First-principles data

Sb2TeSe2 (space group R3m) | r2SCAN+rVV10 | strain ε of the layer when freed from the bulk -0.4 % | d_interlayer (bulk) 9.89 Å | shortest distance between atoms in adjacent layers 3.79 Å